r2SCAN meta-GGA predicts that an O atom (neighbours Ga at 1.85 Å (which has 4 O), Zn at 2.03 Å (3 O), In at 2.07 Å (5 O); 3.57 Å from the defect) at an O vacancy holding one H (charge +1; as H on metal; the missing O was bonded to 3 In and 1 Zn; nearest metals In at 1.8 Å, In at 2.5 Å, In at 2.8 Å, In at 2.9 Å and Zn at 3.0 Å) in low-density non-crystalline InGaZnO<sub>4</sub> (mass density 5.53 g/cm³) (remark: not checked against measurements; a learned potential made the glass; without the cell's charged background, about 0.2 eV higher per unit of positive charge; with the core hole its sign may differ) has an O 1s BE shift (initial state only) vs. mean O BE of the defect-free film of -0.12 eV and a ΔE<sub>B</sub>(O 1s, initial state) with respect to the same site in the defect-free cell of 0.96 eV.